When substitutional gallium on the silicon site next to a silicon vacancy (Ga(Si)–V(Si)) in 4H-SiC (hh configuration (hexagonal Si site + hexagonal Si site), total magnetic moment 2 μB for q = -1 and 3 μB for q = -2) is calculated with r2SCAN (remark: the same atoms are lower as another defect; the spin is unsure; may be a broken-symmetry spin state; the pair isn't bound at some charges; this method missed its lab check), the (2-/-) level relative to the valence band maximum is 1.36 eV and the (2-/-) level's depth below the conduction band minimum is 1.25 eV.

We ran transition-state theory on HSE06-D3(BJ)//r2SCAN+rVV10 on the reaction ZnEt2 → ZnEt* + Et* (dissociative adsorption) on monolayer h-BN (1.35 nm² cell) (remark: r2SCAN+rVV10 missed its lab check on barriers) and found that its log10 of the gas-surface reaction rate per available site (s⁻¹) at a reactant partial pressure of 1 Torr and 100 °C is -13.3, its log10 of the gas-surface reaction rate per available site (s⁻¹) at a reactant partial pressure of 1 Torr and 200 °C is -10.5, its log10 of the gas-surface reaction rate per available site (s⁻¹) at a reactant partial pressure of 1 Torr and 300 °C is -8.7, its log10 of the gas-surface reaction rate per available site (s⁻¹) at a reactant partial pressure of 1 Torr and 400 °C is -7.3, its lg(k/s⁻¹) for passage over the barrier from the adsorbed state at 100 °C is -7.8 and its lg(k/s⁻¹) for passage over the barrier from the adsorbed state at 200 °C is -3.7.

When polar orthorhombic (Pca21) HfO2 with Sn on 6.25% of the cation sites (clamped to the polar phase's (111) plane at +2% biaxial strain, in its own lowest orientation, one quasi-random Hf30Sn2O64 cell) is calculated with r2SCAN+rVV10 (remark: not checked against measurements), the ΔE relative to the polar Pca2_1 film is 0.0 meV per formula unit.

When a free-standing (0001) film of 8 cation layers cut from hexagonal (P-3m1) La2O3 (3.9 x 3.9 x 6.1 Å reference cell for hkl, uncovered surfaces) is calculated with one-shot HSE06 on r2SCAN+rVV10 orbitals and geometries (remark: not checked against measurements), the γ_surf (mean of both faces) is 0.7 J/m2 and the energy above bulk hexagonal (P-3m1) is 149.8 meV per cation.